PBEsol predicts that substitutional Sn on the Rh site at the Σ3 (112)[1-10] symmetric tilt grain boundary of CsCl-type RhAl (one solute atom per 0.87 nm²) (remark: not checked against measurements) has an impurity segregation energy at the most favourable site with respect to a substitutional lattice site in bulk RhAl (negative = exothermic) of -1.67 eV.
r2SCAN gives Co substituting for Al at the coincidence interface of RhAl(110) with O-terminated α-quartz SiO2(0001) (substituting on the most compressed Al site, one solute atom per 1.25 nm², matched at 10:6 surface cells, rotated by 0°, SiO2 strained by 0.9% and -1.1%) (remark: not checked against measurements; an idealized interface, with no sites tried inside the SiO2; the partner has distorted) a solute binding energy relative to a substitutional site in bulk RhAl, negative if bound of 1.91 eV.